Calculated properties

When SiSn in R-3m is calculated with DFT (PBE), the volume is 27.8 Å³/atom.

We ran SevenNet-0 (machine-learned potential) on NiPt3GeSi3 in Pm and found that its volume is 14.9 Å³/atom.

We ran r2SCAN meta-GGA on GeC3 in P-4m2 and found that its volume is 8.6 Å³/atom.

When Sr2HfNbO6 (strontium hafnium niobium oxide) in P4/mmm is calculated with WC, the volume is 13.4 Å³/atom.